Calculated properties

When the (111) surface of Cs2HfTe3 (space group Cmcm) is calculated with r²SCAN, the surface formation energy is 0.19 J m⁻².
We ran r²SCAN+rVV10 on the (001) face of NaPb$_4$S$_5$ (space group #87) and found that its surface formation energy is 0.39 J m⁻².
We ran r²SCAN on the (211) face of CsCl-type YAl (remark: perhaps lowered by a distortion) and found that its surface formation energy is 1.15 J m⁻².
We ran r²SCAN on the (112) face of La$_4$Rh$_3$Au (space group #25) and found that its surface formation energy is 0.94 J m⁻².
We ran r²SCAN on the (010) face of La$_4$ZnTe$_3$ (space group #65) and found that its surface formation energy is 0.54 J m⁻².
We ran r²SCAN on the (111) face of Ta$_3$Ru$_4$Cu (space group #47) and found that its surface formation energy is 2.75 J m⁻².
When the (10-10) surface of Zr4AlC3 (space group P63/mmc) is calculated with r²SCAN, the surface formation energy is 1.91 J m⁻².
When the (10-1) surface of KScH2As2O8 (space group C2/c) is calculated with r²SCAN+rVV10, the surface formation energy is 0.60 J m⁻².
When the (101) face of (XeF$_2$)(N$_2$O$_4$) (space group #2) is calculated with r²SCAN+rVV10, the surface formation energy is 0.13 J m⁻².
We ran r²SCAN+rVV10 on the (001) face of BaInAs (space group #129) and found that its surface formation energy is 0.44 J m⁻².
When the (10-11) surface of ScSbO3 (space group R3m) is calculated with r²SCAN, the surface formation energy is 0.70 J m⁻².
We ran r²SCAN+rVV10 on the (010) surface of BiPS4 (space group Ibca) and found that its surface formation energy is 0.32 J m⁻².
We ran r²SCAN on the (10-14) face of LiNbO3-type ZnSnO$_3$ (space group #161) (remark: may be polar) and found that its surface formation energy is 1.60 J m⁻².
We ran r²SCAN+rVV10 on the (010) surface of Ca2VN3 (space group C2/c) and found that its surface formation energy is 1.09 J m⁻².
We ran r²SCAN+D4 on the (0001) surface of Bi4Se2S (space group R-3m) and found that its surface formation energy is 0.17 J m⁻².
We ran r²SCAN+rVV10 on the (0001) surface of BaSb2O6 (space group P-31m) and found that its surface formation energy is 0.96 J m⁻².